compound  space group  system  theory  remark  vacuum work function [eV]  experiment
Pt₂SrZr (110)  P4/mmm  9.6 Å film  HISS  -  3.03  -
Rh4CoAl5  P4/mmm  (110) surface, 8.3 Å film  r2SCAN+rVV10  -  4.92  -
InY₂Zn (110)  Fm3̄m  10.3 Å film  DFT (PBEsol)  -  3.71  -
Mg₂N₃Ta (010)  C2/m  4.6 Å film  DFT (PBEsol)  -  4.74  -
CsSSe₂V (010)  P1̄  13.1 Å film  DFT (PBEsol)  -  3.34  -
GaNTi₂ MAX phase (101̄0)  -  12.9 Å film  N12  -  3.51  -
CuGa₂Ni₃Zr₂ (112̄0)  P3m1  6.1 Å film  r2SCAN+rVV10  -  4.54  -
MgScZr (001)  P4/nmm  13.4 Å film  HSE06 hybrid DFT  -  3.08  -
CaIn₇Pd₂ (100)  I4/mmm  6.9 Å film  r2SCAN meta-GGA  -  3.97  -
Co₄FeNi₈ (100)  C2/m  7.8 Å film  AM05  -  3.91  -
TiVW  P4/nmm  (100) surface, 10.8 Å film  DFT-LDA  -  4.07  -
Hf₂SSe₅Ta  Cm  atomically thin sheet, 1 layer  r2SCAN+D3(BJ)  doubtful  5.00  -
NiTaTe₂  Pmna  atomically thin sheet, 1 layer  vdW-DF-C09  -  4.25  -
ScRuPtSn  I-4m2  (100) surface, 8.6 Å film  HISS  -  3.97  -
NiPdSn (101̄0)  P6̄2m  6.1 Å film  r2SCAN meta-GGA  -  4.61  -
SnTa₅ (010)  Cmmm  20.5 Å film  HSE06 hybrid DFT  -  5.04  -
Ga₅Ir₆Ni  -  (001) surface slab, about 13 Å thick ({110} on the underlying cubic axes)  DFT-LDA  doubtful  5.26  -
Ag₂SeTe₂ (100)  C2/m  3.5 Å film  HSE06 hybrid DFT  -  5.23  -
Cr2B  I4/mcm  (100) surface, 7.6 Å film  r2SCAN meta-GGA  doubtful  3.76  Cr2B (Fddd): work function = 2.46 eV (extrapolated to 0 K from linear high-temperature dependence)
NNb (110)  I4₁md  4.1 Å film  DFT (PBEsol)  -  2.92  NNb (phase not stated): work function = 3.92 eV
Hf2Ti4In3  C2/m  (100) surface, 20.7 Å film  r2SCAN meta-GGA  -  3.86  -
MnTa (110)  Pm3̄m  8.6 Å film  r2SCAN meta-GGA  -  4.80  -
RhCu5  C2/m  (010) surface, 7.3 Å film  HSE06 hybrid DFT  -  4.58  -
Al₅CoNi₂Ru₂ (110)  P4mm  8.3 Å film  OFR2  -  4.81  -